First-principles data

crystal & symmetry & system & theory & remark & result \\
\hline
monoclinic HfO$_{2}$ & - & chromium incorporated on the hafnium sublattice (Cr$_\text{Hf}$), net spin 2 μB at charge +2 and 1 μB at charge +1 & HSE06 + one-dimensional multiphonon theory & the same atoms are lower as another defect; the host also self-traps holes; such values missed their lab check badly, and real capture can be far faster & direct multiphonon hole capture cross-section at 300 K, charge state +1 8.7e-20 cm²; direct multiphonon hole capture cross-section at 150 K, charge state +1 1e-21 cm²; direct multiphonon hole capture cross-section at 450 K, charge state +1 6.7e-19 cm²; hole trapping coefficient at 300 K via direct multiphonon emission, trap charge state +1 prior to capture 5.7e-13 cm³/s; activation energy of the hole capture cross section near 300 K for charge state +1 0.15 eV \\
InGaZnO4 & P2/m & Si on Ga's site next to a vacancy of O, with its cations ordered, on the O site with 2 Ga + 2 Zn neighbours at a mean 1.99 Å, net spin 1 μB at charge +2 and 0 μB at charge +1, in a metastable form at charge +2 & HISS + one-dimensional multiphonon theory with HSE06 coupling & one charge is never the lowest (negative U); the pair isn't bound at some charges; other routes probably dominate; depends on where the coupling is taken; such values missed their lab check badly, and real capture can be far faster & direct multiphonon hole capture cross-section at 300 K, charge state +1 1.2e-21 cm² \\
α-quartz SiO$_{2}$ & - & carbon incorporated on the oxygen sublattice (C$_\text{O}$), net spin 1 μB at charge +1 and 2 μB at charge 0, in a metastable form at charge 0 & r2SCAN + one-dimensional multiphonon theory with HSE06 coupling & one charge is never the lowest (negative U); one vibration describes it poorly; from an extrapolated curve; near or past the s-wave limit, so it only shows fast capture; such values missed their lab check badly, and real capture can be far faster & direct multiphonon-emission cross section for conduction-band electron capture at 300 K, q = +1 3.2e-13 cm² \\
monoclinic ZrO$_{2}$ & P2$_{1}$/c & ruthenium incorporated on the zirconium sublattice (Ru$_\text{Zr}$), net spin 2 μB at charge +2 and 3 μB at charge +1 & HSE06 + one-dimensional multiphonon theory & the spin is unsure; a lower electronic state was found; the host also self-traps holes; such values missed their lab check badly, and real capture can be far faster & direct multiphonon hole capture cross-section at 300 K, charge state +1 8.2e-20 cm²; direct multiphonon hole capture cross-section at 150 K, charge state +1 1.5e-21 cm²; direct multiphonon hole capture cross-section at 450 K, charge state +1 5.1e-19 cm²; hole trapping coefficient at 300 K via direct multiphonon emission, trap charge state +1 prior to capture 5.2e-13 cm³/s; activation energy of the hole capture cross section near 300 K for charge state +1 0.13 eV \\
β-Si$_{3}$N$_{4}$ & - & palladium incorporated on the silicon sublattice (Pd$_\text{Si}$), net spin 1 μB at charge +1 and 2 μB at charge 0 & HISS + one-dimensional multiphonon theory with HSE06 coupling & the spin is unsure; such values missed their lab check badly, and real capture can be far faster & direct multiphonon hole capture cross-section at 300 K, charge state 0 7e-15 cm² \\
wurtzite GaN & - & rhenium incorporated on the gallium sublattice (Re$_\text{Ga}$), net spin 0 μB at charge +4 and 1 μB at charge +3 & DD-r2SCAN + one-dimensional multiphonon theory with HSE06 coupling & an unsure charge correction; other routes probably dominate; the repulsion is overstated; such values missed their lab check badly, and real capture can be far faster & direct multiphonon hole capture cross-section at 300 K, charge state +3 3.5e-24 cm² \\
diamond cubic Si & Fd-3m & Zn on Si's site next to a vacancy of Si, net spin 1 μB at charge -1 and 2 μB at charge -2, in a metastable form at charge -2 & r2SCAN + one-dimensional multiphonon theory with HSE06 coupling & it has rearranged away from the named sites; the spin is unsure; the carrier changes its orbital on the way; one charge would lose its carrier to a band; from an extrapolated curve; other routes probably dominate; such values missed their lab check badly, and real capture can be far faster & direct multiphonon-emission cross section for conduction-band electron capture at 300 K, q = -1 2.8e-19 cm² \\
monoclinic Ga$_{2}$O$_{3}$ & - & complex formed by an oxygen vacancy and an oxygen vacancy (V$_\text{O}$–V$_\text{O}$), on the O site with 3 Ga neighbours at a mean 1.91 Å and the O site with 3 Ga neighbours at a mean 1.87 Å, net spin 1 μB at charge +3 and 0 μB at charge +2, in a metastable form at charge +3 & HISS + one-dimensional multiphonon theory with HSE06 coupling & one charge is never the lowest (negative U); the pair isn't bound at some charges; the host also self-traps holes; the repulsion is overstated; such values missed their lab check badly, and real capture can be far faster & direct multiphonon hole capture cross-section at 300 K, charge state +2 4.5e-24 cm² \\
4H-SiC & P63mc & O on C's site, on the quasi-cubic site of C, net spin 1 μB at charge +1 and 0 μB at charge 0, in a metastable form at charge +1 & DD-r2SCAN + one-dimensional multiphonon theory with HSE06 coupling & such values missed their lab check badly, and real capture can be far faster & direct multiphonon hole capture cross-section at 300 K, charge state 0 1.4e-17 cm² \\
monoclinic HfZrO$_{4}$ & Pc & platinum incorporated on the hafnium sublattice (Pt$_\text{Hf}$), net spin 1 μB at charge -1 and 0 μB at charge -2, in a metastable form at charge -1 & r2SCAN + one-dimensional multiphonon theory with HSE06 coupling & the host also self-traps holes; from an extrapolated curve; other routes probably dominate; near or past the s-wave limit, so it only shows fast capture; depends on where the coupling is taken; such values missed their lab check badly, and real capture can be far faster & direct multiphonon hole capture cross-section at 300 K, charge state -2 2.8e-14 cm² \\
zinc-blende SiGe & F$\bar{4}$3m & boron interstitial defect (B$_\text{i}$), an ordered alloy, net spin 1 μB at charge 0 and 0 μB at charge -1, in a metastable form at charge 0 & HSE06 + one-dimensional multiphonon theory & one charge is never the lowest (negative U); the carrier changes its orbital on the way; from an extrapolated curve; such values missed their lab check badly, and real capture can be far faster & direct multiphonon-emission cross section for conduction-band electron capture at 300 K, q = 0 2.9e-15 cm²; direct multiphonon-emission cross section for conduction-band electron capture at 150 K, q = 0 6.4e-16 cm²; direct multiphonon-emission cross section for conduction-band electron capture at 450 K, q = 0 4.4e-15 cm²; direct multiphonon electron capture coefficient at 300 K for the defect in charge state 0 5.8e-08 cm³/s; local Arrhenius activation energy of the electron-capture cross-section σ$_{n}$ at about 300 K, trap charge 0 before capture 0.04 eV \\
2H-AlN & - & aluminum vacancy (V$_\text{Al}$), net spin 2 μB at charge +1 and 3 μB at charge 0 & HSE06 + one-dimensional multiphonon theory & may be a broken-symmetry spin state; such values missed their lab check badly, and real capture can be far faster & direct multiphonon hole capture cross-section at 300 K, charge state 0 3.9e-16 cm²; direct multiphonon hole capture cross-section at 150 K, charge state 0 4.2e-16 cm²; direct multiphonon hole capture cross-section at 450 K, charge state 0 4.5e-16 cm²; hole trapping coefficient at 300 K via direct multiphonon emission, trap charge state 0 prior to capture 3.6e-09 cm³/s; activation energy of the hole capture cross section near 300 K for charge state 0 0.00 eV \\
α-Al$_{2}$O$_{3}$ & - & palladium incorporated on the aluminum sublattice (Pd$_\text{Al}$), net spin 1 μB at charge -2 and 0 μB at charge -3 & HSE06 + one-dimensional multiphonon theory & the carrier changes its orbital on the way; other routes probably dominate; such values missed their lab check badly, and real capture can be far faster & direct multiphonon-emission cross section for conduction-band electron capture at 300 K, q = -2 2.3e-21 cm²; direct multiphonon-emission cross section for conduction-band electron capture at 150 K, q = -2 1.9e-22 cm²; direct multiphonon-emission cross section for conduction-band electron capture at 450 K, q = -2 6.9e-21 cm²; direct multiphonon electron capture coefficient at 300 K for the defect in charge state -2 4.4e-14 cm³/s; local Arrhenius activation energy of the electron-capture cross-section σ$_{n}$ at about 300 K, trap charge -2 before capture 0.08 eV \\